First-principles data

| Crystal | Space group | Case | Theory | Remark | Result |
|---|---|---|---|---|---|
| L12 AgCu3 | Pm-3m | - | WC | - | density of states within about 0.2 eV of the Fermi energy 0.311 states/eV per atom |
| monoclinic Zr₂Ti₃VN₈ | Cm, #8 | - | HSE06 | - | mean atomic volume 10.0 A^3/atom |
| hexagonal ScSb | P6₃/mmc, #194 | (112̄0) slab, 10.2 Å thick | r2SCAN | - | vacuum work function 4.34 eV |
| tetragonal Pt₆AuSn | P4/mmm, #123 | neutral Au_Sn center, 32-site supercell | HSE06 | - | density of states within about 0.4 eV of the Fermi energy 0.697 states/eV per atom |
| monoclinic InAl₂NAs₂ | Cm, #8 | - | PBEsol | - | density of states within about 0.4 eV of the Fermi energy 0.095 states/eV per atom |
| rhombohedral SrGe₂P₂ | R3̄m, #166 | - | BEEF-vdW | - | mean atomic volume 23.4 A^3/atom |
| rhombohedral MgHf₂C | R3̄m, #166 | - | r2SCAN | - | lattice parameter a 3.274 Å; c-axis lattice parameter 23.29 Å; density 9.062 g/cm³; average nearest-neighbor distance ⟨d_NN⟩ 2.506 Å; shortest interatomic distance d_min 2.258 Å |
| triclinic ordered In₀.₇₅Al₀.₂₅Se₀.₇₅S₀.₂₅ | P1, #1 | - | HSE06+D3 | - | lattice parameter a 3.904 Å; b 6.779 Å; c-axis lattice parameter 8.761 Å; density 4.742 g/cm³; average nearest-neighbor distance ⟨d_NN⟩ 2.511 Å; average distance from Al to its 4 nearest neighbors 2.507 Å |
| tetragonal ordered GaP₀.₅Sb₀.₅ | I4̄2d, #122 | (110) slab, 12.3 Å thick | PBEsol+D3(BJ) | - | conduction band minimum below the vacuum level 3.98 eV |
| orthorhombic V₄NiGa | Cmmm, #65 | - | r2SCAN | - | mean atomic volume 12.8 A^3/atom |
| cubic MgCu₄Bi | F4̄3m, #216 | - | r²SCAN+rVV10 | doubtful | density of states within about 0.4 eV of the Fermi energy 0.325 states/eV per atom |
| BaPtGa3 | - | (100) film, about 11 Å thick, with In for the outermost Ga | HSE12s | - | vacuum work function 3.60 eV |
| cubic HfCr₂ | Fd3̄m, #227 | neutral V_Hf center, Hf-rich limit, 24-atom supercell | AM05 | doubtful: it includes the strain energy of another functional's geometry | formation energy 5.92 eV |
| MoP2 | Cmc21 | Ag substituting for Mo, 25% Ag | TPSS | - | density of states within about 0.4 eV of the Fermi energy 0.325 states/eV per atom |
| tetragonal Mg₂ZrPb | P4/mmm, #123 | - | HSE06 | - | density of states within about 0.4 eV of the Fermi energy 0.381 states/eV per atom |
| tetragonal NbPdZn₂ | P4/mmm, #123 | (110) slab, 8.1 Å thick | LDA | doubtful | density of states within about 0.2 eV of the Fermi energy 0.682 states/eV per atom |
| orthorhombic Cr₂MoCo₅ | Cmmm, #65 | - | SCAN+rVV10 | - | density of states within about 0.4 eV of the Fermi energy 1.182 states/eV per atom |
| tetragonal YCu₄Zn₂ | I4/mmm, #139 | (100) slab, 15.9 Å thick | HSE06 | doubtful: it includes the strain energy of another functional's geometry | γ_surf 1.35 J/m2 |
| BaSrRh2Co2Sn4 | Imma | - | PET-OMat-S (machine-learned potential) | - | E_f -0.37 eV per atom |
| tetragonal In₅NAs₄ | I4̄, #82 | Hg_In center (next to 4 As), 1 out of 20 | PET-MAD-S 1.6 (machine-learned potential) | - | substitutional energy 1.32 eV |
| monoclinic Sc₃Au₂AlZn₃ | Cm, #8 | - | PBEsol | doubtful: the cell and its end members may not have kept one structure | excess enthalpy over a mechanical mixture of C2/m Sc₃Au₂Zn₄ and C2/m Sc₃Au₂Al₄ -10.85 meV/atom |
| tetragonal SrCuMnGe₂ | I4̄m2, #119 | (100) slab, 8.4 Å thick | PBEsol | - | γ_surf 1.26 J/m2 |
| tetragonal Pb₄GeTe₅ | I4, #79 | (110) slab, 14.2 Å thick | r2SCAN | - | conduction band minimum below the vacuum level 3.28 eV |
| MgCoF4 | Cmmm | O substituting for F (next to 1 Co and 2 Mg), under +1% of biaxial strain in the (001) plane ({001} on the underlying tetragonal axes), 6.25% O | HSE06 | doubtful | calculated widest band gap in the vicinity of the Fermi level 2.522 eV |
| ZnInAsSe | R3m | - | PET-OMat-S (machine-learned potential) | - | mean atomic volume 26.9 A^3/atom |
| triclinic ordered AgBTe₀.₅Se₁.₅ | P1, #1 | - | HSE06 | - | calculated band gap 2.19 eV |
| Ir2CoNi | I-4m2 | (100) surface, 3.6 Å film | HSEsol | - | net magnetic moment μ 0.95 μ_B/atom |
| orthorhombic In₃N₂P | Cmc2₁, #36 | Mg_In center (site 3 of 3), 1 out of 12 | PBEsol | - | substitutional energy -0.72 eV |
| monoclinic Y₄ScGa₃C₄O₄ | Pm, #6 | - | SevenNet-0 (machine-learned potential) | - | K_0 120 GPa |
| tetragonal K₂MgH₄ | I4/mmm, #139 | (100) slab, 10.0 Å thick | r2SCAN | - | conduction band minimum below the vacuum level 0.54 eV |
| WMo₂O₈ | - | neutral V_O center (2-fold site) in a sheet, 33-site supercell | r2SCAN | - | out-of-plane distance between the outermost atoms 6.799 Å; mean outward displacement of first-shell atoms from the defect site -0.583 Å; maximum host-atom displacement Δr_max 1.117 Å |
| monoclinic Co₂PtNi₈ | C2/m, #12 | (001) slab, 5.4 Å thick | PBEsol+DMFT | - | largest persistent d-electron local moment in the paramagnet 1.725 μB; max. instantaneous d moment 1.911 μB; quasiparticle mass enhancement 3.899 |